| crystal | space group | case | functional | remark | relative energy E_rel (reference: Pm-3m structure) [meV atom⁻¹] |
|---|---|---|---|---|---|
| rhombohedral BiAlO3 | #161 | starting from the P1 structure | DFT (PBEsol) | - | -58.63 |
| cubic perovskite barium metatitanate | - | relaxed from Pmmm | DFT-LDA | - | 0.00 |
| YAH (yttrium monoaluminate) | - | - | DFT (PBE) | doubtful | -57.36 |
| orthorhombic potassium metaniobate | - | initial space group Amm2 | DFT (PBE) | - | -10.54 |
| lead hafnium oxide | #62 | - | DFT (PBEsol) | doubtful: it includes the strain energy of another functional's geometry | -9.24 |
| Bi | P4/nmm | - | PET-OMAD-S (machine-learned potential) | - | 0.00 |
| α-aluminium trifluoride | #167 | - | DFT (PBE) | - | -0.79 |
| tetragonal perovskite strontium zirconium trioxide | - | - | SevenNet-l3i5 (machine-learned potential) | - | -41.95 |
| bcc elemental tin | #229 | - | r2SCAN meta-GGA | doubtful | 80.38 |
| rubidium cadmium tribromide | #194 | - | DFT (PBEsol) | - | -26.65 |
| lead(II) titanate | #38 | - | DFT (PBEsol) | - | -10.64 |
| In | Im-3m | - | r2SCAN meta-GGA | doubtful: it includes the strain energy of another functional's geometry | -20.20 |
| rhombohedral perovskite lanthanum aluminium oxide | - | - | DFT (PBEsol) | - | -5.40 |
| strontium titanium trioxide | #99 | - | HSE06 hybrid DFT | doubtful: it includes the strain energy of another functional's geometry | -1.89 |
| t-tellurium | - | - | DFT-LDA | doubtful: it includes the strain energy of another functional's geometry | -16.93 |
| elemental antimony | #166 | input structure in space group P21/m | DFT-LDA | doubtful: it includes the strain energy of another functional's geometry | 9.69 |
| cubic barium zirconium oxide | - | input structure in space group R3m | rigid-ion Morse (force field) | - | 0.00 |
| Bi1 Ga1 O3 | #167 | - | DFT (PBE) | doubtful: it includes the strain energy of another functional's geometry | -107.0 |
| I1 Na3 S1 | #221 | geometry optimized from trigonal R32 | DFT (PBEsol) | - | 0.00 |
| SrNbO3 | Cmcm | - | DFT (PBE) | doubtful: it includes the strain energy of another functional's geometry | 145.9 |
| elemental silicon-II | - | - | r2SCAN meta-GGA | doubtful: it includes the strain energy of another functional's geometry | -24.63 |
| lanthanum gallium oxide | #74 | - | DFT (PBE) | - | -60.75 |
| orthorhombic strontium tin oxide | #62 | - | MACE-MPA-0 (machine-learned potential) | - | -45.27 |
| PbSe | F-43m | - | r2SCAN meta-GGA | doubtful: it includes the strain energy of another functional's geometry | -18.47 |